Calculated properties

r²SCAN+rVV10//rev-vdW-DF2 gives Co(CH3CH(CH2)NC(CH3)NCH(CH3)CH3)(iPr-amd) adsorbed on Co/Si-terminated CoSi(100) (iPr-amd: N,N'-diisopropylacetamidinate) (remark: the same calculation in rev-vdW-DF2 missed its lab check; the energy of spin polarization is rev-vdW-DF2's; the slab's lower magnetic state isn't used) a formation energy (against Co(s), CH4(g), NH3(g) and H2(g)) of 12.58 eV.

HSE06-D3(BJ)//r²SCAN+rVV10 predicts that SiH2Cl2 adsorbed on Cl/Si0.5Ge0.5(100)-(2×1) (two Cl per dimer, one on each atom) (lateral cell area: 1.22 nm²) (remark: not checked against measurements; one random arrangement of the alloy) has a molecular adsorption energy (negative if bound) of -0.31 eV.

HISS predicts that missing O atom with F added, near the boundary of amorphous Al2O3 on amorphous InGaZn4O7 (at a depth of 5.2 Å in amorphous Al2O3 from interface 1) (remark: one site in one model; a nearby site is lower; a lower state of another sort isn't counted; includes a wider rearrangement of the stack; a lower structure may be missing; not checked against measurements) has a binding energy (positive if bound) relative to a free F atom (Fermi level at the VBM of amorphous InGaZn4O7) of 2.02 eV, a binding energy (positive if bound) relative to a free F atom (Fermi level at mid-gap of amorphous InGaZn4O7) of 3.72 eV and a binding energy (positive if bound) relative to a free F atom (Fermi level at the CBM of amorphous InGaZn4O7) of 5.41 eV.

r²SCAN+rVV10 predicts that single Ti adatom on a free-standing pristine 1H-WS2 monolayer (remark: this method missed its lab check) has an energy relative to the free atom (at the transition state for passing through) of 1.08 eV and an energy relative to bulk Ti (at the transition state for passing through) of 5.96 eV.